Simulation summary

Q: What does r2SCAN-D4/SMD//B3LYP-D4 give for the reaction of the F⁻ ion with Si(SiH3)(OH)2-H (a cluster model of Si) in water that breaks the Si-H bond (associative attack at 1 molar etchant, with 3 more water molecules included explicitly) (remark: this method missed its lab check; the change with temperature is unreliable)?
A: The log₁₀(k_TST/s⁻¹) per bond (80 °C, [etchant] = 1 M) is 3.4.

Q: What does ωB97X-D3(BJ) give for the reactant complex (RC) for the ligand-exchange reaction Ga(CH3)3 + Zn(C2H5)2 → Ga(C2H5)(CH3)2 + Zn(C2H5)(CH3) in the gas phase (calculated as a singlet)?
A: The Zn–C distance (bond formed in the reaction) is 2.81 Å and the Mayer bond order of the new Zn–C bond made by the reaction is 0.09.

Task: estimate the RPBE-D3//r2SCAN+rVV10 result for MeCHO adsorbed on amorphous SiO2 with 4.1 F per nm² (coverage 0.69 per nm², reacted: its O on 1 Si, 1 of its C on 1 O, inserted into a surface bond, and in the surface 1 Si-O bond opened) (remark: not checked against measurements; one small patch, and a learned potential made the glass; the surface is metastable, as it has a lower form; other products may be lower).
Answer: reactive adsorption energy relative to the gas-phase molecule (negative = exothermic) -0.80 eV

Q: What does scalar-relativistic r2SCAN give for an isolated pair of neutral Rh and Hg atoms (lowest electronic state found, relative to the separate atoms) (remark: not checked against measurements)?
A: The interatomic potential at 1.5 Å is 33.30 eV, the interatomic potential at 1.6 Å is 21.49 eV, the interatomic potential at 1.8 Å is 8.479 eV, the interatomic potential at 2 Å is 2.899 eV, the interatomic potential at 2.2 Å is 0.488 eV and the interatomic potential at 2.4 Å is -0.337 eV.

Q: What does r2SCAN+rVV10 give for a (100) superlattice of rutile TiO2 and ZrO2 (1 and 3 cation planes in turn, stress-free, space group P2, the ideal rutile cell's axes) (remark: this method missed its lab check; the cell is polar, so this may be a frozen ferroelectric's response; undoped rutile TiO2 comes out much too soft)?
A: The frequency of the soft mode polarized along a is 191 cm⁻¹, the soft-mode frequency ω_s in the b direction is 160 cm⁻¹, the soft-mode frequency along the c axis is 312 cm⁻¹, the fractional soft-mode contribution to ε_ion along a is 0.31, the soft-mode dielectric strength normalised to the sum over all polar phonons (E ∥ b) is 0.15 and the soft-mode fraction of the ionic dielectric tensor component ε_ion,cc is 0.80.

Task: estimate the r²SCAN result for antipolar orthorhombic (Pbca) ZrO2 with Ga on 3.12% of the cation sites and F on 1.56% of the anion sites (stress-free, one quasi-random Zr31GaO63F cell) (remark: not checked against measurements).
Answer: energy relative to the polar orthorhombic Pca2_1 phase -3.4 meV per formula unit

Q: What does RPBE//rev-vdW-DF2 give for Al(CH2CHCH2)Cl* → Al(CH2CHCH2)* + Cl* on Al/Ir-terminated IrAl(110) (remark: the top lies below the separated reactants or products)?
A: The transition-state energy relative to the adsorbed reactant is 0.72 eV.

Q: What does rev-vdW-DF2//r2SCAN+rVV10 give for the etch step SF6(g) → F (on 1 Ti) + SF5 (on 1 O) (SF6 breaking its S-F bond) on bare TiO2 anatase (101) (surface area of 1.16 nm² per cell) (remark: not checked against measurements)?
A: The E(TS) − E(adsorbed state) is 2.24 eV, the E_TS relative to the separated reactants is 2.01 eV, the energy barrier for the back reaction is 3.06 eV and the overall barrier (largest rise from any state to a later one) is 2.24 eV.